Formula  Symmetry  experimental value  Theory  Remark  Result
triclinic LiMg$_{2}$CoFeS$_{5}$  P1  -  DFT-r2SCAN  -  site magnetic moment (max.) 3.59 μ_B; magnetisation μ$_{0M}$ 0.11 T; FM stabilisation energy against the most favourable competing order -164 meV per magnetic atom
cubic Hf$_{3}$FeCo$_{2}$N  F$\bar{4}$3m  -  DFT-r2SCAN  -  net magnetization 0.7 μB/atom
orthorhombic MgSe  Pnma  MgSe (NaCl type (B1), Fm-3m): formation enthalpy -272 kJ/mol (298 K)  DFT-r2SCAN  -  E$_{form}$ -1.4 eV atom⁻¹
monoclinic TaSbS$_{4}$  C2/m  -  r2SCAN+rVV10  -  E$_{form}$ -0.8 eV atom⁻¹
orthorhombic K$_{4}$CdO$_{3}$  Imm2  -  r2SCAN+rVV10  -  cell volume per atom 20 Å³ per atom
monoclinic TaCo$_{3}$CuAs$_{4}$  P2$_{1}$/m  -  r2SCAN+rVV10  -  E$_{form}$ -0.2 eV atom⁻¹
tetragonal Cu$_{3}$Ge$_{2}$Sb$_{5}$  P4/mmm  -  r2SCAN+rVV10  -  net magnetization 0.0 μB/atom
Y2GaN3  Pnma  -  DFT-r2SCAN  -  E$_{form}$ -1.4 eV atom⁻¹
orthorhombic AlF$_{3}$  Pnma  -  DFT-r2SCAN  -  shear modulus G 52 GPa; tensile modulus 123 GPa
rhombohedral Ta$_{4}$C$_{3}$  R$\bar{3}$m  -  DFT-r2SCAN  -  bulk modulus K 303 GPa
orthorhombic TiMo$_{2}$N$_{4}$  Pbcn  -  DFT-r2SCAN  -  cell volume per atom 10 Å³ per atom
cubic Li$_{23}$Mg$_{6}$V$_{3}$N$_{16}$  I$\bar{4}$3m  -  DFT-r2SCAN  the magnetic order is undecided  net magnetization 0.0 μB/atom
Cr5B4  Pmmn  -  DFT-r2SCAN  -  net magnetization 0.0 μB/atom
triclinic ordered In$_{0.5}$Ga$_{1.5}$Se$_{3}$  P1  -  r2SCAN+rVV10  -  energy relative to the most stable decomposition products 10 meV/atom
tetragonal Pd$_{5}$As$_{3}$  P4/ncc  -  r2SCAN+rVV10  -  ρ$_{calc}$ 9.98 g/cc; energy relative to the most stable decomposition products 123 meV/atom; E$_{coh}$ per atom 4.19 eV atom⁻¹; density of states at the Fermi level 0.43 per eV per atom
cubic Ti$_{7}$Si  Im$\bar{3}$m  -  DFT-r2SCAN  the magnetic order is undecided  net magnetization 0.9 μB/atom